Relaxed structures from a DFT study of the gas-phase protolysis WO(NH2)2Cl2 + NH3 → WO(NH2)3Cl + HCl

They can include metastable forms and fragments. Learned potentials proposed many of the starting structures.

A free molecule (2 Cl, 4 H, 2 N, 1 O and 1 W atoms, singlet), relaxed in ωB97X-D3(BJ):
10
pbc="F F F"
W 0.423 0.171 0.288
Cl 0.557 -2.01 -0.788
Cl 2.519 -0.114 1.124
N -1.051 -0.651 1.212
H -1.667 -0.144 1.83
H -1.34 -1.597 1.013
N 0.236 0.779 -1.528
H 0.218 0.134 -2.304
H 0.025 1.736 -1.771
O 0.08 1.696 0.923

A free molecule (1 Cl, 6 H, 3 N, 1 O and 1 W atoms, singlet), relaxed in ωB97X-D3(BJ):
12
pbc="F F F"
W 0.242 0.013 0.112
Cl -1.996 -0.102 -0.925
N 0.832 0.291 -1.714
H 1.794 0.427 -1.984
H 0.179 0.311 -2.484
N -0.179 -1.79 0.69
H 0.442 -2.365 1.239
H -1.056 -2.231 0.459
N -0.526 1.506 1.082
H -0.025 2.054 1.765
H -1.481 1.798 0.936
O 1.772 0.089 0.822

The reactants' complex (2 Cl, 7 H, 3 N, 1 O and 1 W atoms, singlet), relaxed in ωB97X-D3(BJ):
14
pbc="F F F"
W -0.233 -0.051 0.432
Cl 0.521 -1.967 -0.929
Cl 1.477 -0.63 1.995
N -1.537 -1.218 1.232
H -1.547 -2.209 1.037
H -2.16 -0.951 1.98
N -0.995 0.477 -1.293
H -1.494 1.343 -1.43
H -0.939 -0.103 -2.116
O -0.718 1.397 1.148
N 1.681 0.896 -0.417
H 1.493 1.543 -1.176
H 2.22 1.353 0.312
H 2.23 0.119 -0.775
